Q: What does r²SCAN give for MgGaAlS3Se (Cc)?
A: The energy relative to the P1 order is 39.20 meV/atom.